Computed values

unmodified α-MoO3(010) surface, ligand transfer O* + PCl3 → O-PCl2* + Cl*, which hands Cl to a top Mo atom (originally bonded to 6 O), cell area 1.29 nm² by r2SCAN+rVV10 (remark: a structure isn't fully relaxed; its electronic state is in doubt; the slab may be too thin) → length of the Cl–Mo bond formed in the reaction, in the product geometry 2.34 Å, length of the P–O bond formed in the reaction, in the product geometry 1.54 Å